{"formula": "InGaAlBP4", "sg": "I-4", "xc": "HSE06 hybrid DFT", "remark": "doubtful: it includes the strain energy of another functional's geometry", "formation energy referenced to the I-42m phases of Ga2AlBP4 and In2AlBP4 [meV per atom]": 5.454}